Formula & Symmetry & System & Method & Remark & Largest shift of a host atom [Å] \\
\hline
TaNb2SiC4 & P3m1 & neutral C interstitial, 32-atom cell & r²SCAN & doubtful: the result may have an error that comes from the set-up or the analysis & 1.588 \\